Simulation summary

Sn4Ge9Si3 (space group P1), Ga substituting for Ge (site 7 of 9), 1 in 18 by r2SCAN+rVV10 → substitution energy 0.01 eV
LaCu4In (space group F-43m, cubic), K_{La} defect, 1-in-4 replacement by DFT-PBEsol → substitution energy 2.56 eV
CaPtPdGa2 (space group I-4m2, tetragonal), Ge_{Ga} defect, 1-in-10 replacement by DFT-HSE06 (remark: doubtful: it includes the strain energy of another functional's geometry) → substitution energy 0.08 eV
Ag3SI (space group R3), Te substituting for I, 1 in 9 by PET-OMat-S (machine-learned potential) → substitution energy 0.56 eV
Ti5Cu (space group Cmmm, orthorhombic), Li_{Cu} defect, 1-in-6 replacement by DFT-PBEsol → substitution energy 1.18 eV
A15 Mo3Ge, In_{Ge} defect, 1-in-8 replacement by DFT-r2SCAN → substitution energy 1.18 eV
La6CoZn2 (space group P-62m, hexagonal), Cu_{Zn} defect, 1-in-6 replacement by WC (remark: doubtful: it includes the strain energy of another functional's geometry) → substitution energy 0.49 eV
Pt2Si (space group P31m, trigonal), Ni_{Pt} defect (11-fold site), 1-in-18 replacement by DFT-r2SCAN (remark: doubtful: it includes the strain energy of another functional's geometry) → substitution energy 0.26 eV
MnSe (space group Amm2, orthorhombic), Sb_{Se} defect (5-fold site), 1-in-12 replacement by TM (remark: doubtful: it includes the strain energy of another functional's geometry) → substitution energy 1.89 eV
InBi (space group P4/nmm), Al substituting for In, 1 in 16 by DFT-r2SCAN (remark: doubtful: it includes the strain energy of another functional's geometry) → substitution energy 0.42 eV
NbNi14Zn (space group P4/mmm, tetragonal), Ru_{Ni} defect (site 4 of 5), 1-in-28 replacement by r2SCAN+rVV10 → substitution energy 0.55 eV
SiC2N4 (space group Pn-3m, cubic), Li_{C} defect, 1-in-16 replacement by N12 (remark: doubtful: it includes the strain energy of another functional's geometry) → substitution energy 5.52 eV
Fe2Al3Si (space group Fd-3m, cubic), Ga_{Si} defect, 1-in-4 replacement by DFT-r2SCAN → substitution energy 1.03 eV
PtAuAl4 (space group P4/mmm, tetragonal), Pb_{Al} defect, 1-in-16 replacement by DFT-HSE06 (remark: doubtful: it includes the strain energy of another functional's geometry) → substitution energy 1.64 eV
Pt3Se4Te2 (space group R3), S substituting for Te (site 2 of 2), 1 in 8 by rev-vdW-DF2 → substitution energy -0.04 eV
PtCu3 (space group Pm-3m), Mn substituting for Pt, 1 in 8 by PET-OMat-S (machine-learned potential) → substitution energy 0.79 eV
D03 Fe3Ga (space group Fm-3m), Ni substituting for Ga, 1 in 8 by DFT (LDA) (remark: doubtful: it includes the strain energy of another functional's geometry) → substitution energy 1.30 eV
TaMo3 (space group P4/nmm, tetragonal), W_{Ta} defect, 1-in-8 replacement by DFT-HSE06 → substitution energy 0.64 eV
ScInS3 (space group Cc), Cl substituting for S (next to 2 In and 1 Sc), 1 in 18 by SevenNet-l3i5+D3(BJ) (machine-learned potential) → substitution energy -0.60 eV
Zr3S4Se2 (space group P-3m1, trigonal), Br_{Se} defect, 1-in-14 replacement by r2SCAN+rVV10 → substitution energy -0.38 eV
TaNbCo (space group Fmmm, orthorhombic), Zn_{Co} defect, 1-in-12 replacement by PET-OMat-S (machine-learned potential) → substitution energy 0.94 eV
WP2 (space group Cmc21, orthorhombic), Zn_{W} defect, 1-in-12 replacement by DFT-HSE06 (remark: doubtful: it includes the strain energy of another functional's geometry) → substitution energy 3.11 eV
2H-NbSe2, P_{Se} defect, 1-in-36 replacement by PET-OMAD-S (machine-learned potential) (remark: doubtful: it includes the strain energy of another functional's geometry) → substitution energy 1.54 eV
LaGa6Al (space group P4/mmm), Tl substituting for Al, 1 in 4 by r2SCAN+rVV10 → substitution energy 1.12 eV